DFT results

crystal & space group & functional & Sc 3d partial density of states at the Fermi level per eV per Sc atom & Ga 4s partial density of states at the Fermi level per eV per Ga atom & Ga 4p partial density of states at the Fermi level per eV per Ga atom & Al 3p partial density of states at the Fermi level per eV per Al atom \\
\hline
Sc3GaAl3 & Imm2 & r2SCAN meta-GGA & 0.79 & 0.022 & 0.19 & 0.20 \\